DFT results

r²SCAN gives Na$_{4}$LaPtSi$_{3}$ [Pmmn] an enthalpy of formation of -0.47 eV/atom. r²SCAN gives Sr2RuTcO6 [P21/c] an enthalpy of formation of -2.23 eV/atom.